DFT results

## CaZnFe₄O₈ (calcium zinc iron oxide) (No. 160), -1.5% uniaxial deformation along [1-100]
SevenNet-0 (machine-learned potential) results
energy relative to the unstrained structure: 1.280 meV atom⁻¹
longitudinal stress in uniaxial tension (+) or compression (−): -2.299 GPa

## ScTaO4 (Cmc21), -1.2% uniaxial strain along [100]
r2SCAN results
energy relative to the unstrained structure: 1.120 meV atom⁻¹
longitudinal stress in uniaxial tension (+) or compression (−): -2.233 GPa

## BaTiO3 (Amm2), +1% biaxial strain in the (001) plane
LDA results
energy relative to the unstrained structure: 2.787 meV atom⁻¹
mean in-plane stress (negative in compression): 3.720 GPa

## ordered In₀.₂₅Ga₀.₇₅Sb (No. 156), (0001) in-plane biaxial strain of -3%
PET-OMat-S (machine-learned potential) results
energy relative to the unstrained structure: 17.12 meV atom⁻¹
mean in-plane stress (negative in compression): -3.001 GPa

## ordered ZnSe₀.₅Te₀.₅ (No. 156), +2% uniaxial deformation along [0001]
SevenNet-l3i5 (machine-learned potential) results
energy relative to the unstrained structure: 2.652 meV atom⁻¹
longitudinal stress in uniaxial tension (+) or compression (−): 1.588 GPa

## Ir2CoNiSi4 (Pm), +3.6% shear strain between [001] and [010]
PBE results
energy relative to the unstrained structure: 5.994 meV atom⁻¹
shearing stress: 3.978 GPa

## BaSrZr2O6 (Amm2), +2.4% uniaxial strain along [001], other dimensions held
SevenNet-0 (machine-learned potential) results
energy relative to the unstrained structure: 5.793 meV atom⁻¹
longitudinal stress in uniaxial tension (+) or compression (−): 4.936 GPa

## Cd₆S₃Se₂Te (No. 156), under biaxial strain of +1.5% in the (0001) plane, other dimensions fixed
Stillinger-Weber (force field) results
energy relative to the unstrained structure: 4.885 meV atom⁻¹
mean in-plane stress (negative in compression): 1.863 GPa

## ordered Cd₀.₂₅Zn₀.₇₅O (No. 156), +1.5% uniaxial deformation along [0001]
PET-OMAD-S+D3(BJ) (machine-learned potential) results
energy relative to the unstrained structure: 1.205 meV atom⁻¹
longitudinal stress in uniaxial tension (+) or compression (−): 2.129 GPa

## 2H-SiC, (10-10) in-plane biaxial strain of +0.75%
GFN1-xTB (tight binding) results
energy relative to the unstrained structure: 1.802 meV atom⁻¹
mean in-plane stress (negative in compression): 3.377 GPa

## In8P7As (Fmm2), -1% biaxial strain in the (001) plane
PET-OMAD-S (machine-learned potential) results
energy relative to the unstrained structure: 1.308 meV atom⁻¹
mean in-plane stress (negative in compression): -0.840 GPa

## SeS2 (C2), +2% biaxial strain in the (010) plane
PET-MAD-S 1.6+D3(BJ) (machine-learned potential) results
remark: doubtful: it relaxed to a cell whose proportions differ from the given one's by over 8%
energy relative to the unstrained structure: 4.075 meV atom⁻¹
mean in-plane stress (negative in compression): 1.106 GPa